Computed values

According to PBEsol+DMFT, vanadium-site copper in magnesium orthovanadate (Cmce) (1 in every 4 substituted) has a maximum long-time d-shell magnetic moment in the paramagnetic phase of 0.013 μB and a largest equal-time local magnetic moment of any d shell of 0.595 μB.

According to DFT-r2SCAN, the (311) surface of NbIr3 (Pm-3m) (3.5 Å film) has a surface energy of 3.3 J/m2.

At the DFT-PBEsol level, a (110) slab of In3NP2 (Cmc21) (3.8 Å thick film) shows an E_vac − E_CBM of 3.6 eV.

According to DFT-HSE06, Cd5S2Se2Te (Cm) has a volume of 29 Å^3/atom.